- Si at the Σ9 (114)[1-10] symmetric tilt grain boundary in fcc Cu, substituting for Cu 0.6 Å from the boundary plane, one solute atom per 1.08 nm²: r2SCAN (remark: this method missed its lab check) segregation energy from a substitutional site in bulk Cu (negative if bound) -0.11 eV